Calculated properties

Within the study of adsorption in HSE06 (starting from r2SCAN's structures), the (010) surface of Zn3CoSe4 (Pmc21) is found to have an adsorption energy of CO by HSE06 of -0.19 eV. Within r2SCAN+D4, Li2Te7 (No. 164) is found to have a density of 5.70 g/cm³, an energy above competing phases of 115 meV/atom and a states at Fermi level of 0.02 per eV per atom. H in an interstitial position (H_i) in Cd2Cl6Ru (No. 12) was studied in r2SCAN+rVV10, against HSE06's band edges, where its defect's donor level, below the conduction-band bottom equals 2.45 eV, its defect's acceptor level, above the valence-band top equals 1.58 eV, its defect's deepest level, from the nearer band edge equals 1.48 eV and its formation energy of interstitial H⁺ at the valence-band top equals 0.98 eV. MoN2Zn (No. 186) was studied in r2SCANh, where its calculated band gap equals 0.8 eV. Ca4Al6O13 (I-43m) was studied in GW (G0W0@r2SCAN), where its calculated band gap equals 6.8 eV. O24PdTi11 (No. 21) was studied in r2SCAN+U, where its shear modulus equals 64 GPa and its Young's modulus equals 172 GPa. BaNiGeO (P4/nmm) (compare: mixture) was studied in DFT (LDA), where its volume in LDA equals 16.84 Å³ per atom, its formation energy in LDA equals -1.549 eV per atom and its largest moment on an atom in LDA equals 0.00 μB. Within r2SCAN+rVV10, As2CdSr (No. 62) is found to have an energy of formation of -0.8 eV/atom. Within DFT-r2SCAN, GdO2Sc (No. 166) is found to have a density of 5.59 g/cm³, an energy above competing phases of 100 meV/atom and a cohesive energy of 6.51 eV/atom. BiGd17O27 (No. 143) was studied in DFT-r2SCAN, where its bulk modulus equals 137 GPa. The (001) surface of HfZrSiN4 (Imma) was studied in DFT-r2SCAN, where its surface energy equals 1.4 J/m2. Within DFT-r2SCAN, D019 Co3Pt is found to have a bulk modulus of 229 GPa. BLiSi(1 0 0) surface (No. 62) was studied in DFT-r2SCAN, where its work function equals 2.8 eV. Ta4NbC5 (I4/m) was studied in DFT-r2SCAN, where its volume equals 11 Å³/atom. O9ScV3 (No. 2) was studied in r2SCAN+U, where its net moment equals 0.0 μB/atom. The (10-13) surface of Ca5As3 (P63/mcm) was studied in r2SCAN+rVV10, where its surface energy equals 0.8 J/m2.